r2SCAN ΔSCF on r2SCAN+rVV10 geometries predicts that a surface Zn atom (bonded to 3 O, and to N of the adsorbate; 1.1 Å below the adsorbate-free surface's top heavy atom) beside the adsorbed product of the step O-H* + Hf(NMe2)4 → O-Hf(NMe2)3* + HNMe2 on hydroxylated (0001) surface of wurtzite ZnO with 5.6 bridging OH groups per nm² (areal coverage of 0.92 per square nanometer) (remark: its lab check passed, but had no case like this; the slab has an unscreened polarization field; the slab's own field lowers the top's lines by roughly 0.2 eV against the substrate's; the product may have lower forms) has a XPS chemical shift of Zn 2p3/2 from the substrate component of 0.17 eV and an initial-state contribution to the Zn 2p3/2 core-level shift relative to the substrate peak of 0.21 eV.

r2SCAN ΔSCF on r2SCAN+rVV10 geometries predicts that a surface Zn atom (bonded to 3 O, and to C of the adsorbate; 1.6 Å below the adsorbate-free surface's top heavy atom) beside intact adsorbed GaMe3 on clean a-InGaZnO4 slab (areal coverage of 0.86 per square nanometer) (remark: its lab check passed, but had no case like this; one small patch, and a learned potential made the glass; at best metastable, as a reacted form is lower) has a XPS chemical shift of Zn 2p3/2 from the substrate component of 0.30 eV, an initial-state contribution to the Zn 2p3/2 core-level shift relative to the substrate peak of 0.34 eV and a Zn 2p3/2 XPS shift due to final-state effects, measured from the substrate's own peak of -0.04 eV.